Simulation summary

Crystal & System & Method & Remark & Transition level above valence band of Ge (0/-1) [eV] \\
\hline
a Ge dangling bond (backed by three O) near the interface of GeO2 on Ge(111) & 5.9 Å into the amorphous GeO2 from interface 2 & HSE & one site in one model; this method missed its lab check & 0.50 \\